| crystal | space group | case | method | remark | result |
|---|---|---|---|---|---|
| Li2CeN2 | P-3m1 | (10-11) surface, 8.0 Å film | GGA-PBEsol | - | surface energy 0.77 J/m2 |
| intermetallic WAu | Pm-3m | - | GGA-PBEsol | - | density of states within about 0.2 eV of the Fermi level 1.261 states/eV per atom; mean Fermi velocity 3.745 10⁵ m/s |
| Ta6WC7 | C2/m | - | GGA-PBEsol | - | volume 10.8 Å³/atom |
| intermetallic La2PdZn | P2_1/m | aluminum dopant on a zinc site, 1 in 8 | HSE | - | substitution energy -0.07 eV |
| intermetallic SrPdAl3 | - | slab cut parallel to the (100) plane, about 13 Å thick | HSE | - | calculated band gap 0.00 eV |
| GaAl3N2As2 | Cmm2 | - | HSE | - | calculated band gap 0.00 eV |
| potassium zinc antimonide K4ZnSb2 | R-3m | (11-20) facet, 5.9 Å film | HSE | - | surface energy 0.21 J/m2 |
| FrNa2Bi | - | (010) film, about 8 Å thick (on the ordered crystal's own axes), with K for the outermost Na | TASK | - | ionization energy 1.20 eV |
| intermetallic Zr3Ir2PdAl3 | - | slab cut parallel to the (10-10) plane, about 12 Å thick (on the ordered crystal's own axes), with Hf for the outermost Zr | optPBE-vdW | - | calculated band gap 0.00 eV |
| intermetallic Ba2Pd3AuSn4 | P-4m2 | neutral gold antisite on the palladium site (4-fold site), 30-atom cell | r²SCAN | - | mean outward shift of the defect site's first shell of neighbours 0.066 Å; largest shift of a host atom 0.069 Å |
| gallium titanium oxide Ga2Ti2O7 | P2_1/c | - | GGA-PBEsol | - | volume 12.5 Å³/atom |
| HfMn2Pt9 | P4/mmm | neutral Pt vacancy (site 4 of 4), 24-atom cell | r²SCAN | - | density of states within about 0.4 eV of the Fermi level 0.632 states/eV per atom; spin polarisation near the Fermi level 15.61 %; net spin moment of the cell 18.07 μB; largest spin moment on one atom 4.212 μB |
| (100) intermetallic Co2Zn2Ga surface | P4/mbm | 8.8 Å film | GGA-PBEsol | - | surface energy 1.97 J/m2 |
| (001) Ge2InKO6 surface | C2/c | 5.4 Å film | r2SCAN+D3(BJ)-ATM | - | ionization energy 6.22 eV |
| thallium gallium fluoride TlGaF6 | R-3 | zinc dopant on a gallium site, 1 in 4 | r2SCAN+D3(BJ) | - | substitution energy 4.45 eV |
| intermetallic BaLaAu2Zn2 | P-3m1 | - | LAK | - | density of states within about 0.4 eV of the Fermi level 0.700 states/eV per atom |
| hafnium cobalt silicide Hf3Co4Si4 | Immm | - | DFT-LDA | - | density of states within about 0.4 eV of the Fermi level 0.652 states/eV per atom |
| SrLaCoH6 | F-43m | (110) surface, 10.3 Å film | DFT-LDA | - | density of states within about 0.2 eV of the Fermi level 0.448 states/eV per atom; spin polarisation near the Fermi level 17.67 %; largest spin moment on one atom 0.241 μB |
| intermetallic Mg2RhSn | P6_3/mmc | - | r2SCAN+rVV10 | doubtful | density of states within about 0.4 eV of the Fermi level 0.352 states/eV per atom |
| barium hafnium selenide BaHfSe3 | Cmcm | (110) facet, 10.0 Å film | HLE16 | - | electron affinity 4.67 eV |
| magnesium tin lead selenide MgSn2Pb2Se5 | Cm | - | r²SCAN | - | mean electron mass 0.22 m_e |
| copper bismuth sulfide CuBiS2 | R-3m | (11-20) facet, 8.3 Å film | HLE16 | - | electron affinity 4.15 eV |
| WC-type SeZr | P-6m2 | neutral selenium antisite on the zirconium site, 54-atom cell | HSE12s | - | density of states within about 0.4 eV of the Fermi level 0.200 states/eV per atom |
| scandium zinc silicide Sc2Zn3Si | Fmmm | - | DFT-LDA | - | density of states within about 0.4 eV of the Fermi level 0.544 states/eV per atom |